First-principles data

Within SevenNet-0 (machine-learned potential), Pb2Sn2HgS5 (space group Cm) (Cm order with 38% unlike pairs) is found to have an energy measured from that of the Cm ordering with an unlike-pair fraction of 14% of 2.012 meV per atom.